{"formula": "Sn2 Ta3 Zr3", "sg": "#25", "xc": "LAK", "DOS near EF (about ±0.4 eV) [states/eV per atom]": 1.083}
{"formula": "Na4Li2MnCl8", "sg": "I4/mmm", "xc": "PBE", "remark": "doubtful", "electron band mass [m_e]": 7.90}
{"formula": "GeSb2Te4", "sg": "R3m", "case": "sheet, 1 layer", "xc": "HSE06", "remark": "doubtful", "CBM depth below vacuum [eV]": 4.04}
{"formula": "ordered Hf0.6Zr0.4N", "sg": "#166", "case": "neutral vacancy on the hafnium sublattice (site 1 of 2), 30-atom simulation cell, with respect to the elemental phases", "xc": "MACE-MPA-0 (machine-learned potential)", "energy of formation [eV]": 2.31}